Simulation summary

| compound | space group | case | theory | remark | result |
|---|---|---|---|---|---|
| trigonal CoIn8 intermetallic | No. 157 | neutral In vacancy (V_In) (next to 9 In), In-rich limit, 27-atom supercell | PBEsol | - | defect formation energy 0.9 eV |
| Hf2ZrNbN4 | P-6m2 | - | r²SCAN | - | volume 11 Å³ per atom |
| orthorhombic Ta3Al intermetallic | No. 63 | (010)-oriented surface, thickness t = 4.7 Å | HISS+SOC | - | density of states within about 0.2 eV of the Fermi level 0.637 states/eV per atom |
| HfZrNb2Sn2 | I4mm | - | r²SCAN | - | density of states within about 0.2 eV of the Fermi level 0.491 states/eV per atom |
| Zr3Fe2Ir | P4/mmm | - | HSEsol | - | density of states within about 0.4 eV of the Fermi level 0.505 states/eV per atom; spin polarisation near the Fermi level -10.74 %; largest spin moment on one atom 2.623 μB |
| Ca7CuPt2O12 | C2 | - | r2SCAN+D3(BJ)-ATM | - | theoretical widest gap near the Fermi level 1.354 eV; theoretical gap between filled and empty levels 1.292 eV |
| tetragonal ScZrAl intermetallic | No. 107 | (110)-oriented surface, thickness t = 11.1 Å | r2SCAN+SOC | - | work function 3.6 eV |
| monoclinic BiSb3SeTe5 | No. 6 | - | B3LYP | - | median energy of the optical transitions 2.550 eV |
| orthorhombic aluminium tetraoxycarbide | No. 36 | Pt-for-Al substitution (Pt_Al) (site 1 of 3), 1 in every 24 substituted | LDA | - | net spin moment of the cell 1 μB; largest spin moment on one atom 0.343 μB |
| tetragonal LaCo2SiP | No. 107 | neutral P vacancy (V_P), 25 atoms per supercell | PBEsol+DMFT | - | largest lasting moment of a d shell in the paramagnet 0.313 μB; largest instantaneous moment of a d shell 1.417 μB |
| Cd2Zn3STe4 | R3m | - | PBEsol | - | volume 28 Å³ per atom |
| orthorhombic zirconium(IV) fluoride | No. 68 | atomically thin sheet, 1 monolayer | r2SCAN+D3(BJ)-ATM | - | electron affinity 4.0 eV |
| Cd4MnS5 | I-4 | - | LDA | - | largest spin moment on one atom 4.608 μB |
| tetragonal Fe2Ni3Cu intermetallic | No. 123 | (110)-oriented surface, thickness t = 7.0 Å | PBEsol | - | work function 4.8 eV |
| hexagonal Nb4SnC2P | No. 187 | Al-for-Sn substitution (Al_Sn), 1 in every 4 substituted | HSE06 | - | density of states within about 0.4 eV of the Fermi level 0.350 states/eV per atom |
| Zr3SnO8 | I-42m | - | MS2 | doubtful: it includes the strain energy of another functional's geometry | energy of formation -3.1 eV per atom |
| hexagonal Ti5Si3O | No. 193 | neutral O vacancy (V_O), 36 atoms per supercell | PBEsol+DMFT | - | largest lasting moment of a d shell in the paramagnet 0.189 μB; largest instantaneous moment of a d shell 1.651 μB |
| Bi2Te3 | R3m | sheet, 2 layers | rVV10 | - | mean electron mass 0.07 electron masses |
| monoclinic calcium tin bismuth antimonide (Ca4Sn8Bi5Sb3) | No. 8 | - | PBEsol | - | energy of mixing from CaSn2Bi2 and CaSn2Sb2 in the Cmcm structure -2.258 meV/atom |
| hexagonal BaAu5 intermetallic | No. 191 | (10-10)-oriented surface, thickness t = 4.0 Å | PBEsol | doubtful | density of states within about 0.2 eV of the Fermi level 0.355 states/eV per atom |
| CaIr2B2 | - | (010) film, about 9 Å thick, with Sr for the outermost Ca | PBEsol | - | work function 4.0 eV |
| orthorhombic Hf4V4Si3Ge | No. 38 | - | PBEsol | doubtful: it relaxed to a cell whose proportions differ from the given one's by over 8% | energy of formation -0.7 eV per atom |
| orthorhombic Al7BSb8 | No. 44 | - | PBEsol | - | energy of formation 0.1 eV per atom |
| IrCo4Al5 | P4/mmm | (101) surface, 11.2 Å film | PBEsol | - | work function 4.2 eV |